DFT results

Zn4Al4Mo3O16 (P63mc, no. 186) by r2SCANh -> formation energy -2.43 eV/atom